Computed values

According to HSE06, an interstitial Li atom in monoclinic HfO2 (space group P2_1/c, no. 14) (charge 0, spin 1/2, about C1 symmetry, nucleus: O with 4 Hf at 2.12 to 2.28 Å, 2.13 Å from the atom with the most spin) (remark: this charge is never the stable one) has a smallest-magnitude principal value of the ¹⁷O hyperfine tensor of 4.05 MHz, a ¹⁷O principal hyperfine coupling constant (middle by magnitude) of 5.90 MHz, a principal component of A(¹⁷O) with the largest absolute value of -16.3 MHz and a core-polarisation term of the isotropic ¹⁷O HFCC of 3.85 MHz.
According to HSE06, an interstitial Au atom in alpha-quartz SiO2 (space group P3_221, no. 154) (charge +2, spin 1/2, about C2 symmetry, nucleus: O with 2 Si at 1.70 Å and 1 Au at 2.04 Å, 2.04 Å from the atom with the most spin, mean of 2 alike) has a smallest-magnitude principal value of the ¹⁷O hyperfine tensor of -16.6 MHz, a ¹⁷O principal hyperfine coupling constant (middle by magnitude) of -16.6 MHz, a principal component of A(¹⁷O) with the largest absolute value of -56.1 MHz and a core-polarisation term of the isotropic ¹⁷O HFCC of 10.1 MHz.